* β-Si3N4 (P63/m), Au on Si's site, charge 0, spin 1/2, about C1 symmetry, nucleus: N with 3 Si at 1.73 to 1.74 Å, 2.67 Å from the atom with the most spin: r2SCAN on HSE06 geometries (remark: the ground state is unsure; in a test radical the isotropic part was over 25% off the all-electron value) ¹⁴N isotropic hyperfine coupling constant 3.98 MHz, ¹⁴N dipolar HFCC A_dip (A∥ = A_iso + 2A_dip) 1.76 MHz
* wurtzite AlN (P63mc), As on Al's site, charge +1, spin 1/2, about Cs symmetry, nucleus: N with 1 As at 1.92 Å and 3 Al at 1.93 to 1.95 Å, 3.19 Å from the atom with the most spin: DD-PBE0 on HSE06 geometries (remark: this charge is never the stable one) ¹⁴N isotropic hyperfine coupling constant 31.1 MHz, ¹⁴N dipolar HFCC A_dip (A∥ = A_iso + 2A_dip) 4.23 MHz, e²Qq/h (¹⁴N) 2.62 MHz, site spin magnetisation (Voronoi-cell integration) 0.080 electrons